Calculated properties

substitutional potassium at the Σ7 (321)[-111] symmetric tilt grain boundary of fcc Au, K boundary coverage Γ = 1/(0.32 nm²), extension normal to the boundary at 0 K with the in-plane lattice clamped, bicrystal with 44 sites, least width 5.1 Å and 12 Å between adjacent boundaries by r2SCAN meta-GGA (remark: a rearranged structure's, as it gave way in part first, so it may depend much on the loading steps) => average of the two in-plane normal stresses at the normal-stress maximum, tension positive 5.4 GPa, boundary-plane shear stress at maximum normal stress 0.0 GPa
the Σ9 (221)[1-10] symmetric tilt grain boundary in fcc Al, pulled along its normal at 0 K with the lateral lattice held, 80-site bicrystal 5.6 Å across at its narrowest with boundaries 14 Å apart, 450 eV cutoff by r2SCAN meta-GGA => average of the two in-plane normal stresses at the normal-stress maximum, tension positive 8.5 GPa, boundary-plane shear stress at maximum normal stress 0.0 GPa